First-principles data

Q: What does the RPA on formation and cohesion (on r²SCAN's orbitals) give for RuNbB3 (No. 63)?
A: The E_coh (RPA) is 6.63 eV atom⁻¹ and the ACFDT-RPA formation energy is -0.57 eV atom⁻¹.

Task: estimate the r²SCAN+rVV10 result for YI2Cl (No. 12).
Answer: incompressibility 10 GPa

Q: What does DFT-r2SCAN give for Ta2Si (I4/mcm)?
A: The density is 13.48 g/cm^3, the E_hull (compound itself excluded from the hull) is -4 meV per atom, the E_coh per atom is 7.47 eV atom⁻¹ and the D(EF) is 0.47 per eV per atom.
Experiment gives it a density of 13.54 g/cm³ (tetragonal, X-ray density).

Q: What does DFT-r2SCAN give for a CoHf2(3 2 1) slab (No. 140)?
A: The surface formation energy is 2.18 J m⁻².

Q: What does HSE06 fit to orders give for double perovskite CoCa2TeO6 (transition: Néel)?
A: The MFA antiferromagnetic ordering temperature T_N by total-energy mapping with the HSE06 hybrid functional is 17 K, the HSE06 Weiss constant from a fit to ordered spin states is -33 K, the magnon band width W_mag (HSE06 fit to spin configurations) is 5 meV and the magnon velocity from HSE06 energy mapping is 2.7 km s⁻¹.

Q: What does DFT-HSE06 give for ordered K0.25Na0.75MgF3 (No. 6)?
A: The calculated minimum direct band gap is 9.13 eV.

Q: What does DFT-r2SCAN give for Rh3Zr2Hf (No. 71)?
A: The density is 10.37 g/cm^3, the E_hull (compound itself excluded from the hull) is -1 meV per atom, the E_coh per atom is 6.59 eV atom⁻¹ and the D(EF) is 0.40 per eV per atom.

Q: What does r²SCAN+U give for double perovskite MoNiBa2O6 (No. 225)?
A: The magnetic moment is 0.00 Bohr magnetons per atom.